DFT results

bixbyite In$_2$O$_3$, nitrogen substitutional on oxygen, charge 0, spin 1/2, about C1 symmetry, nucleus: In with 5 O at 2.14 to 2.27 Å and 1 N at 2.18 Å, 2.18 Å from the atom with the most spin / HSE06 hybrid DFT (remark: the isotropic part lacks core polarization) / ¹¹⁵In isotropic hyperfine constant: -161 MHz / ¹¹⁵In anisotropic HF coupling A$_{aniso}$ (A∥ = A$_{iso}$ + 2A_aniso): -3.47 MHz
gaseous HfCl2(OH)2, name: dichlorodihydroxohafnium / B2GP-PLYP-D3(BJ)//ωB97X-D3(BJ) (remark: not checked against measurements) / ionisation energy (vertical): 11.26 eV / AIE: 10.68 eV / electron affinity (adiabatic): 0.16 eV / anion vertical electron detachment energy (VEDE): 2.07 eV
SiO$_2$ on Si$_{0.75}$Ge$_{0.25}$(001) pseudomorphic to Si, O atom (bonded to 2 Si at 1.61 to 1.67 Å with an angle of 137°; 2.8 Å from the defect's centre; 0.7 Å into the amorphous SiO2 from the interface) at interstitial H (charge -1; 3.3 Å into the amorphous SiO2 from the interface) in a stack / HSE06 ΔSCF (remark: atoms' shifts narrowly missed their lab check; one small model of the interface; the alloy is an ordered stand-in; a bond of the stack has broken) / defect-induced shift in the O 1s binding energy of the same atom: -0.51 eV
H$_2$O$_2$-mediated oxidation of the Si–Si bond of Si(SiH$_3$)(SnH$_3$)(OH)-SiH$_3$ (a molecular model of SiGeSn) in water, 3 additional explicit water molecules, 1 M etchant, single-step oxidation / LC-ωPBE-D3(BJ)/SMD//B3LYP-D4 (remark: this method missed its lab check) / ΔG(separated reactants → reactant complex) at 25 °C: 21.2 kJ mol⁻¹ / Gibbs energy of the transition state relative to the separated reactants (2 Si-O bonds form, Si-Si breaks, O-O breaks and 4 H transfers, 25 °C): 167.2 kJ/mol / product-complex free energy at 25 °C, referenced to the free reactants: -488.1 kJ mol⁻¹
nitrogen–lutetium neutral-atom pair in isolation, lowest potential curve found, separated-atom asymptote set to zero / scalar-relativistic r2SCAN (remark: not checked against measurements) / potential energy of interaction with the atoms 1.1 Å apart: 22.12 eV / potential energy of interaction with the atoms 1.2 Å apart: 11.42 eV / potential energy of interaction with the atoms 1.3 Å apart: 4.964 eV / potential energy of interaction with the atoms 1.4 Å apart: 1.001 eV / potential energy of interaction with the atoms 1.5 Å apart: -1.439 eV / potential energy of interaction with the atoms 1.6 Å apart: -2.880 eV
the gas-phase dissociative ionization e⁻ + InMe2(OMe) → InMe2⁺ + OCH3 + 2 e⁻ / CCSD(T)//ωB97X-D3(BJ) (remark: not checked against measurements) / E$_{th}$ (thermochemical, 0 K): 9.34 eV
interstitial C at the coincidence interface of Al3Sc(111) with O-terminated α-quartz SiO2(0001), one solute atom per 0.87 nm², matched at 3:4 surface cells, rotated by 30°, SiO2 strained by 1.7% and 1.7% / RPBE (remark: not checked against measurements; an idealized interface, with no sites tried inside the SiO2; the partner has distorted; a lower structure may exist) / segregation energy for the energetically preferred site, interstitial solute in bulk Al$_3$Sc as reference (negative = stable segregation): -1.24 eV
diamond-cubic Ge (Fd-3m), Br on Ge's site / r2SCAN with HSE06 band edges (remark: an unsure finite-size correction; this method missed its lab check on levels) / ZPL (h⁺ capture at q = 0): 0.41 eV / relaxation energy for hole capture in charge state 0: 0.21 eV / average vibrational quantum for hole capture by a center of charge 0: 14 meV / classical NMP hole-capture barrier (initial charge state 0): 0.04 eV
Ni_3/α-cristobalite SiO$_2$(101), F coverage 4.9 per nm², energetically best mounded or standing shape / r2SCAN+rVV10 (remark: an atom lies within the surface) / minimum Ni–Ni distance within the cluster: 2.23 Å / distance to the nearest surface F atom: 1.90 Å / Q$_{Bader}$ of the cluster: 0.57 e / net Hirshfeld spin moment of the cluster: 2.0 Bohr magnetons / adhesion energy from a single-point free-cluster reference at the supported geometry (positive if bound): 1.65 eV
decomposition of surface-bound CH$_3$C(C)O to CH$_3$CC* and O* on Ru/Si-terminated CsCl-type RuSi (110) / rev-vdW-DF2 (remark: this method missed its lab check; the barrier may be far too high, as the path may not begin at the reactant's lowest pose) / activation barrier relative to the adsorbed reactant: 0.78 eV
free-standing wz-GaN(11-20) (bulk space group P6_3mc, thickness of 10 cation layers), HF uptake: 1 per 29 Å² per face / r2SCAN+rVV10 (remark: not checked against measurements) / ⟨d$_{bond}$⟩ in cation layer 1 from the surface (both faces averaged): 1.880 Å / ⟨d$_{bond}$⟩ in cation layer 2 from the surface (both faces averaged): 1.943 Å / ⟨d$_{bond}$⟩ in cation layer 3 from the surface (both faces averaged): 1.951 Å / ⟨d$_{bond}$⟩ in cation layer 4 from the surface (both faces averaged): 1.948 Å / ⟨d$_{bond}$⟩ in cation layer 5 from the surface (both faces averaged): 1.948 Å
the gas-phase oxidative addition Ru(CO)3 + N2H4 → Ru(NH2)2(CO)3 / ωB97M-V//ωB97X-D3(BJ) (remark: this method missed its lab check on activation energies; spin-contaminated; a lower saddle may exist) / enthalpic barrier at 298 K from infinitely separated reactants along the singlet reaction path: -0.9 kJ mol⁻¹